Calculations on a free-standing 2D crystal of PbS with DFT (PBE) yield a mean electron mass of 0.16 m_e. With DFT (PBEsol), we obtain for Li2BiNbO6 in R-3 a mean electron mass of 0.69 m_e. Calculations on MoSeTe in P$\bar{6}$m2, No. 187 with r2SCAN meta-GGA yield a mean electron mass of 0.68 m_e. Calculations on GaAlO3 in Pmn21 (+1% biaxial strain in the (001) plane) with DFT-LDA yield a mean electron mass of 0.39 m_e. Calculations on PtP2SnSe6 in C2 with DFT (PBE) yield a mean electron mass of 0.54 m_e. Experiment gives unstrained SiC (4H, P63mc) an electron mass of 0.4 m_e (per valley with 3 valleys, used for Richardson constant on (0001)). With GLLB-SC, we obtain for 4H-SiC (+1% biaxial strain in the (0001) plane) (remark: doubtful: the result may have an error that comes from the set-up or the analysis) a mean electron mass of 0.37 m_e. Calculations on InPO4 in Pnma with r2SCAN meta-GGA yield a mean electron mass of 0.41 m_e. Calculations on Cd2Zn3S4Se in R3m with r2SCAN+rVV10 yield a mean electron mass of 0.16 m_e. With r2SCAN+rVV10, we obtain for HfZrS4 in P2/m (+2% biaxial strain in the (100) plane, other dimensions held) (remark: doubtful) a mean electron mass of 0.69 m_e. With DFT (PBE), we obtain for PbZrO$_{3}$ in Amm2, No. 38 (+2% biaxial strain in the (001) plane, other dimensions held) a mean electron mass of 0.37 m_e. Calculations on BaSnN2C2S2Cl2 in Pm (+1.6% biaxial strain in the (001) plane, other dimensions held) with DFT (PBE) yield a mean electron mass of 0.94 m_e. With MS2, we obtain for CaCdF$_{4}$ in P4/mmm, No. 123 (-0.8% biaxial strain in the (100) plane) a mean electron mass of 0.50 m_e. Calculations on gamma-Mg$_{2}$GeO$_{4}$ with AM05 yield a mean electron mass of 0.32 m_e. Calculations on Li$_{2}$CdZnP$_{2}$ in R3m, No. 160 (-3% uniaxial strain along [1-100]) with DFT (PBE) yield a mean electron mass of 0.11 m_e. With r2SCAN meta-GGA, we obtain for HfZrSn$_{2}$S$_{8}$ in C2/m, No. 12 (+1% uniaxial strain along [010]) a mean electron mass of 0.24 m_e. Calculations on cubic perovskite LaAlO$_{3}$ with PBEsol+D3(BJ) yield a mean electron mass of 0.50 m_e. Calculations on TiSi$_{2}$O$_{6}$ in C222, No. 21 (-2.4% biaxial strain in the (100) plane) with DFT (PBE) yield a mean electron mass of 2.64 m_e. Calculations on Hf$_{3}$Si$_{3}$N$_{8}$ in C2, No. 5 with DFT (PBEsol) yield a mean electron mass of 0.63 m_e. Calculations on WMoS$_{2}$Se$_{2}$ in P3m1, No. 156 with PBE+D3(BJ) yield a mean electron mass of 0.52 m_e. Calculations on Rb3HI2 in P4/mmm with r2SCAN+D3(BJ) (remark: doubtful) yield a mean electron mass of 0.76 m_e. With LDA (VWN), we obtain for SrSnSe$_{2}$ in R$\bar{3}$m, No. 166 a mean electron mass of 0.20 m_e. Calculations on Sn$_{2}$GeSiO$_{8}$ in Pmmm, No. 47 (-1.6% uniaxial strain along [100]) with vdW-DF-C09 yield a mean electron mass of 0.20 m_e. With rev-vdW-DF2, we obtain for AlB3N3P in Imm2 (at 4.5 GPa) a mean electron mass of 0.57 m_e. Calculations on Ta$_{2}$Mo$_{2}$O$_{11}$ in R$\bar{3}$m, No. 166 with DFT-LDA yield a mean electron mass of 0.66 m_e.